Calculations on Sc6GeTe5 (space group C2/m, No. 12) with r²SCAN yield a mean atomic volume of 24.9 A^3/atom.
With PBEsol, we obtain for NaScBi2O6 (space group R3) a C13 of 66.14 GPa, a C33 of 126.8 GPa, a C44 of 48.80 GPa and a Poisson's ratio from the Hill-averaged bulk and shear moduli of 0.303.